| Crystal | Space group | Functional | Remark | Piezoelectric coefficient e15 [C/m2] | Piezoelectric coefficient e24 [C/m2] | Piezoelectric coefficient e31 [C/m2] | Piezoelectric coefficient e32 [C/m2] | Piezoelectric coefficient e33 [C/m2] |
|---|---|---|---|---|---|---|---|---|
| BaCuF4 | Cmc2_1 | r²SCAN and HSE06 | signs depend on the cell's orientation | 0.03 | 0.39 | -0.07 | -0.02 | -0.59 |